[r2SCAN meta-GGA] CaAl4O7 in C2/c: average Ca Bader charge = 1.61 e, average Al Bader charge = 2.57 e, average O Bader charge = -1.70 e
[r2SCAN meta-GGA] FrPd2O3 in R-3m, #166: average Fr Bader charge = 0.89 e, average Pd Bader charge = 0.97 e, average O Bader charge = -0.94 e
[r²SCAN+rVV10] NiPtBi4 in P2/m: average Ni Bader charge = -0.37 e, average Pt Bader charge = -0.91 e, average Bi Bader charge = 0.32 e
[r2SCAN meta-GGA] Sr2NiPdAl4 in Amm2: average Sr Bader charge = 1.32 e, average Ni Bader charge = -2.85 e, average Pd Bader charge = -2.92 e, average Al Bader charge = 0.78 e
[r²SCAN+rVV10] Tl2SnCl6 in Fm-3m, #225: average Tl Bader charge = 0.80 e, average Sn Bader charge = 2.13 e, average Cl Bader charge = -0.62 e
[r2SCAN meta-GGA] Ti6AlAs2 in P-62m, #189: average Ti Bader charge = 0.94 e, average Al Bader charge = -1.78 e, average As Bader charge = -1.94 e
[r2SCAN meta-GGA] Lu(OH)3 in R-3, #148: average Lu Bader charge = 2.28 e, average O Bader charge = -1.36 e, average H Bader charge = 0.60 e
[r2SCAN meta-GGA] LaB2O4F in Pbca, #61: average La Bader charge = 2.34 e, average B Bader charge = 2.43 e, average O Bader charge = -1.60 e, average F Bader charge = -0.81 e
[r2SCAN meta-GGA] ZrTiCuZn in Pma2, #28: average Zr Bader charge = 1.16 e, average Ti Bader charge = 1.17 e, average Cu Bader charge = -1.26 e, average Zn Bader charge = -1.07 e
[r2SCAN meta-GGA] LaAu5Ga2 in Immm, #71: average La Bader charge = 1.75 e, average Au Bader charge = -0.57 e, average Ga Bader charge = 0.55 e
[r²SCAN+rVV10] Ca2As in I4/mmm, #139: average Ca Bader charge = 1.28 e, average As Bader charge = -2.15 e
[r2SCAN meta-GGA] Nb6FeNi in Pm-3, #200: average Nb Bader charge = 0.36 e, average Fe Bader charge = -0.94 e, average Ni Bader charge = -1.21 e
[r²SCAN+U] BaCo4InO7 in P1: average Ba Bader charge = 1.61 e, average Co Bader charge = 1.36 e, average In Bader charge = 1.98 e, average O Bader charge = -1.29 e
[r²SCAN+rVV10] SrCaS2 in P4/nmm: average Sr Bader charge = 1.51 e, average Ca Bader charge = 1.53 e, average S Bader charge = -1.52 e
[r2SCAN meta-GGA] Zr2VMn3 in R-3m, #166: average Zr Bader charge = 1.13 e, average V Bader charge = 0.02 e, average Mn Bader charge = -0.76 e
[r2SCAN meta-GGA] CrPd2Si3 in Pmc21, #26: average Cr Bader charge = 0.45 e, average Pd Bader charge = -0.64 e, average Si Bader charge = 0.28 e
[r2SCAN meta-GGA] Sr2Ag4Al3 in Fmmm, #69: average Sr Bader charge = 1.31 e, average Ag Bader charge = -0.77 e, average Al Bader charge = 0.15 e
[r2SCAN meta-GGA] CsHgAsO4 in P-1, #2: average Cs Bader charge = 0.90 e, average Hg Bader charge = 1.08 e, average As Bader charge = 2.74 e, average O Bader charge = -1.18 e
[r²SCAN+rVV10] Bi2SnS4 in Pnma, #62: average Bi Bader charge = 1.35 e, average Sn Bader charge = 1.11 e, average S Bader charge = -0.95 e
[r2SCAN meta-GGA] CsZn4(BO3)3 in P2/c, #13: average Cs Bader charge = 0.89 e, average Zn Bader charge = 1.36 e, average B Bader charge = 2.41 e, average O Bader charge = -1.51 e
[r²SCAN+rVV10] TlAlCl4 in Pnma, #62: average Tl Bader charge = 0.82 e, average Al Bader charge = 2.46 e, average Cl Bader charge = -0.82 e
[r2SCAN meta-GGA] SrNiZr2N4 in Cmcm, #63: average Sr Bader charge = 1.48 e, average Ni Bader charge = 0.74 e, average Zr Bader charge = 2.29 e, average N Bader charge = -1.70 e
[r2SCAN meta-GGA] Ag2RhV2Se6 in P-1, #2: average Ag Bader charge = 0.30 e, average Rh Bader charge = 0.32 e, average V Bader charge = 1.40 e, average Se Bader charge = -0.62 e
[r2SCAN meta-GGA] Ba2(O2)F6 in P-1, #2: average Ba Bader charge = 1.73 e, average O Bader charge = 0.21 e, average F Bader charge = -0.65 e